Calculated properties

Crystal; Space group; Method; Remark; Energy difference ΔE with respect to the P21/c phase [meV per atom]
tetragonal WO3; P4/ncc, tetragonal; AM05; doubtful: it includes the strain energy of another functional's geometry; 2.25
Ca2GeO4; P6_3mc, hexagonal; MACE-MPA-0 (machine-learned potential); -; 266.7